First-principles data

PBEsol run on amorphous Ru30Al45N25, melt-quenched (remark: its elements have begun to separate, so it may depend on the cell's size; not fully relaxed; a learned potential made the glass) finished: N-to-closest-N separation (typ.) = 2.77 Å, typical nearest-neighbour distance from N to Ru = 3.30 Å, typical nearest-neighbour distance from N to Al = 1.86 Å, Ru-to-closest-Ru separation (typ.) = 2.52 Å, typical nearest-neighbour distance from Ru to Al = 2.50 Å, Al-to-closest-Al separation (typ.) = 2.67 Å